First-principles data

ordered Ca2Pd2Zn0.5Hg0.5 (C2/m); HSE; formation energy -0.77 eV per atom
AlB2-type HfB2 (P6/mmm), +3% uniaxial strain along [11-20], other dimensions held; GGA-PBEsol (remark: without LO-TO splitting); highest zone-center phonon frequency 806 cm⁻¹
Be2Zn3Se5 (R3m); rev-vdW-DF2; volume 20.8 Å³ per atom
Mn2Co3Al (Cmmm), +1.5% biaxial strain in the (100) plane; WC; density of states within about 0.2 eV of the Fermi level 0.487 states/eV per atom; spin polarisation near the Fermi level 78.42 %; largest spin moment on one atom 2.811 μB
Mg2ScTaO6 (R3), +1.5% biaxial strain in the (0001) plane; GGA-PBEsol; energy relative to the unstrained cell 5.236 meV/atom; mean in-plane stress, positive in tension 5.034 GPa
Na2H2ClF3 (Pm); GGA-PBEsol; lowest optical phonon at the zone centre (negative if imaginary) 57.81 cm⁻¹
Al3NP2 (P3m1), at 10 GPa; r²SCAN (remark: without LO-TO splitting); highest zone-center phonon frequency 742 cm⁻¹
YRhP (P-62m); GGA-PBEsol; elastic constant C33 241.1 GPa; elastic constant C44 85.43 GPa; Poisson's ratio (Hill average) 0.335; longitudinal speed of sound in a polycrystal 5.595 km/s; transverse speed of sound in a polycrystal 2.787 km/s; elastic Debye temperature 365.0 K
SrIrNiP2 (I-4m2); HSE; lowest optical phonon at the zone centre (negative if imaginary) 91.32 cm⁻¹
3R-indium monoselenide, -0.8% uniaxial strain along [11-20]; LDA; energy relative to the unstrained cell 0.324 meV/atom; uniaxial stress, positive in tension -0.469 GPa
MgBe2SeS2 (Cc); r²SCAN+D4; volume 17.7 Å³ per atom
Cu2HgGeS2Te2 (C2), -2% biaxial strain in the (010) plane; LDA; energy relative to the unstrained cell 4.435 meV/atom; mean in-plane stress, positive in tension -1.552 GPa
CdAl4P4Se (R3m); GGA-PBEsol; theoretical smallest direct gap 2.119 eV
ordered CdS0.8Se0.2 (R3m); GGA-PBEsol; formation energy -0.62 eV per atom
Co4HfNbSi4 (Cmmm); RPA@r²SCAN; formation energy -0.52 eV per atom
KAgZn3S3O (Cm); HSE; density 4.170 g/cm³; mean distance to the nearest neighbour 2.296 Å; lattice constant a 13.46 Å; lattice constant b 3.722 Å; lattice constant c 9.397 Å; β of the conventional cell 129.6 °
CdSn4Te5 (I4); SevenNet-l3i5 (machine-learned potential); bulk modulus 35 GPa
CaAg2In (Fm-3m); HSE; theoretical band gap 0.00 eV
Ni2CuAl3 (P-3m1), on the lattice of Pd2CuAl3; GGA-PBEsol; lowest optical phonon at the zone centre (negative if imaginary) 75.66 cm⁻¹
Cd3HgSb4P4 (R3m); GGA-PBEsol; volume 22.6 Å³ per atom
ordered In2Sb0.5As0.5Bi (I-4); MACE-MPA-0 (machine-learned potential) (remark: without LO-TO splitting); highest zone-center phonon frequency 185 cm⁻¹
ordered Sn0.5Ge0.5Se2 (C2/m); BEEF-vdW; lowest optical phonon at the zone centre (negative if imaginary) 66.17 cm⁻¹
La2NiZn (Amm2), at 6 GPa; HSE (remark: without LO-TO splitting); highest zone-center phonon frequency 200 cm⁻¹
TiMoC2 (R3m); MGGAC; density of states within about 0.2 eV of the Fermi level 0.047 states/eV per atom